HSE06 predicts that the (110) surface of Ru2GeSn (space group P4/mmm) (6.5 Å film) has a calculated band gap of 0.0 eV.
vdW-DF-cx gives the Hf3 In2 Pd1 Pt2 Zn1(010) surface (space group No. 38) (12.9 Å film) a calculated band gap of 0.0 eV.
PBEsol gives the (10-11) surface of Pd3Zn2Al2 (space group R-3m) (10.8 Å film) a calculated band gap of 0.0 eV.
HSE06 predicts that the (110) facet of FeCo5Al4 intermetallic (space group No. 123) (4.0 Å film) has a calculated band gap of 0.0 eV.
HSEsol gives a (001)-cut slab of yttrium scandium antimonide YScSb2 (about 8 Å thick ({110} on the underlying cubic axes), with As for the outermost Sb) a calculated band gap of 0.5 eV.
SOGGA predicts that PtPd2Tl intermetallic (space group No. 123) has a calculated band gap of 0.0 eV.
LDA gives VMo (space group P4/nmm) a calculated band gap of 0.0 eV.
HSE06 gives Mo3MnGa2C2 (space group P3m1) a calculated band gap of 0.0 eV.
SOGGA predicts that the (10-10) facet of sodium lithium niobium selenide NaLiNb2Se4 (space group No. 164) (12.1 Å film) has a calculated band gap of 0.0 eV.
HISS predicts that the (010) facet of ZnSnO3 (zinc tin trioxide) (space group No. 30) (11.7 Å film) has a calculated band gap of 3.4 eV. In the lab, ZnSnO3 (phase not stated) shows a band gap of 3.5 eV (1e+20 carriers per cm³).
HSE06@PBE predicts that the (001) surface of SnO2 (space group Fd-3m) (6.7 Å film) has a calculated band gap of 2.7 eV. In the lab, bulk SnO2 (tetragonal) shows a band gap of 3.6 eV (bulk value).
r2SCAN+SOC gives the (110) facet of V2Ir3Al intermetallic (space group No. 123) (3.9 Å film) a calculated band gap of 0.0 eV.
sX-LDA predicts that FeTa2O6 (ferrous tantalate) (space group No. 12) has a calculated band gap of 2.4 eV.
optPBE-vdW predicts that RuCoNi2 intermetallic (space group No. 166) has a calculated band gap of 0.0 eV.
HSE06 predicts that the lanthanum gallium silicide La2GaSi5 (space group No. 38) has a calculated band gap of 0.0 eV.
AM05 gives Hg4 Mg1 Se1 Te4 (space group No. 44) a calculated band gap of 0.0 eV.
r2SCAN predicts that the yttrium palladium platinum silicide Y2Pd5PtSi (space group No. 8) has a calculated band gap of 0.0 eV.
SCAN predicts that a sheet of HfSnS4 (space group P21/m) (1 layer) has a calculated band gap of 1.7 eV.
WC predicts that Cr1 Ge2 O8 V1 (space group No. 44) has a calculated band gap of 0.0 eV.
HSE06 predicts that TaW2Mo intermetallic (space group No. 71) has a calculated band gap of 0.0 eV.
HSE06 gives the (11-20) facet of Co2AgAl intermetallic (space group No. 156) (6.7 Å film) a calculated band gap of 0.0 eV.
HSE06 predicts that the Cd4 S4 Se1 Zn1(100) surface (space group No. 44) (8.1 Å film) has a calculated band gap of 2.5 eV.
HSE06 gives the (001) facet of Mg2YGa4 intermetallic (space group No. 15) (5.7 Å film) a calculated band gap of 0.0 eV.
r2SCANh predicts that Al4 Ga1 In1 N2 P4 (space group No. 8) has a calculated band gap of 1.6 eV.
PBEsol predicts that LaCrF6 (space group Fm-3m) has a calculated band gap of 2.1 eV.
r2SCAN+D3(BJ) predicts that OsOF3 (space group Cmcm) has a calculated band gap of 0.0 eV.
HSE06 predicts that MnGa2O4 (space group C2/m) (remark: not the ground state) has a calculated band gap of 2.7 eV.
rMS-RPBEl gives the (110) facet of CaLaPdAu intermetallic (space group No. 216) (5.1 Å film) a calculated band gap of 0.0 eV.
optB88-vdW predicts that the (110) facet of Sr2MgBi2 intermetallic (space group No. 36) (14.1 Å film) has a calculated band gap of 0.6 eV.
vdW-DF-C09 predicts that a sheet of TiS2I2 (space group P-1) (2 layers) has a calculated band gap of 0.7 eV.
HSE06 predicts that the (110) facet of yttrium aluminum silicide YAlSi (space group No. 109) (5.7 Å film) has a calculated band gap of 0.0 eV.
HSE06 gives CoIr5Cu2Al6 intermetallic (space group No. 6) a calculated band gap of 0.0 eV.